DFT results

crystal & symmetry & case & method & result \\
\hline
Pr5Ni6In11 (010) surface & Cmmm & Ni termination above 2 Ni and, on the other side, PrIn5 termination above Ni & r2SCAN & mean surface energy 1.15 J/m²; mean tensile surface stress averaged over directions 1.5 N/m \\
Ti3Mn2RuSi3 (131) surface & Amm2 & MnSi termination above Ti and, on the other side, 2 Si termination above 2 Ti & r2SCAN & mean surface energy 2.07 J/m²; mean tensile surface stress averaged over directions 0.6 N/m \\
UCo4B (0001) surface & P6/mmm & UCo2 termination above 3 Co and, on the other side, 3 Co termination above UB2 & r2SCAN & mean surface energy 2.29 J/m²; mean tensile surface stress averaged over directions 0.3 N/m \\
Ba6As2PN (011) surface & P21/c & half a layer of Ba termination above BaAs and, on the other side, half a layer of Ba termination above Ba & r²SCAN+rVV10 & mean surface energy 0.72 J/m²; mean tensile surface stress averaged over directions 0.5 N/m \\
Sr2Rh3IrSb4 & P-4m2 & (001) surface, ending in half a plane of Sr over Rh and, on the other side, ending in half a plane of Sr over Sb & r2SCAN & mean surface energy 1.04 J/m²; mean tensile surface stress averaged over directions 0.2 N/m \\
La2PdPt & Amm2 & (011) surface, ending in La over Pd and, on the other side, ending in La over Pt & r2SCAN & mean surface energy 1.12 J/m²; mean tensile surface stress averaged over directions 1.3 N/m \\
LaMgPd2Ge2 & P-3m1 & (10-10) surface, ending in half a plane of LaMg over PdGe & r2SCAN & mean surface energy 1.38 J/m²; mean tensile surface stress averaged over directions 0.7 N/m \\
PrYbSe3 (001) surface & Cmcm & Se termination above Yb and, on the other side, PrSe termination above Se & r²SCAN+rVV10 & mean surface energy 0.86 J/m²; mean tensile surface stress averaged over directions -0.6 N/m \\
HoAl3(BO3)4 (holmium aluminum borate) & R32 & (11-23) surface plane, O (out of Al2BO) termination above half a layer of B, Ho, half a layer of O, O, O (out of 3 O), AlBO (out of Al2BO), 2 O, half a layer of O and Al and, on the other side, half a layer of O termination above Al (out of Al2BO), B, 2 O (out of 3 O), half a layer of O, O, half a layer of B, Al, 2 O, 2 O, Al2B (out of Al2BO) and B & r2SCAN & mean surface energy 1.25 J/m²; filled surface states above valence top 1.00 eV; empty surface states below conduction bottom 0.63 eV; mean tensile surface stress averaged over directions 1.5 N/m \\
Ag2ScGaSe4 (101) surface & I-4 & Ag termination above Se and, on the other side, Se termination above Ga & r²SCAN+rVV10 & mean surface energy 0.45 J/m²; mean tensile surface stress averaged over directions 0.2 N/m \\
Li2AgSn (100) surface & F-43m & LiSn termination above LiAg and, on the other side, LiAg termination above LiSn & r2SCAN & mean surface energy 0.92 J/m²; mean tensile surface stress averaged over directions 0.5 N/m \\
TeS & P1 & (01-1) surface, ending in TeS over S and, on the other side, ending in S over Te & r²SCAN+rVV10 & mean surface energy 0.37 J/m²; mean tensile surface stress averaged over directions 0.1 N/m \\
CoAl6 (001) surface & Cmcm & 2 Al termination above Al and, on the other side, Al termination above CoAl2 & r2SCAN & mean surface energy 1.13 J/m²; mean tensile surface stress averaged over directions 3.1 N/m \\
quadruple perovskite LaCu3Ru4O12 (110) surface & - & half a layer of O termination above 2 O and O and, on the other side, half a layer of O termination above O & r2SCAN & mean surface energy 1.54 J/m²; mean tensile surface stress averaged over directions 1.6 N/m \\
RhAsS (001) surface & Pca21 & S termination above Rh and, on the other side, As termination above Rh & r2SCAN & mean surface energy 1.30 J/m²; mean tensile surface stress averaged over directions 0.1 N/m \\
Fe5B2P & I4/mcm & (110) surface, ending in 2 Fe over Fe2P2 and, on the other side, ending in B over Fe4B2 & r2SCAN & mean surface energy 2.28 J/m²; mean tensile surface stress averaged over directions 3.3 N/m \\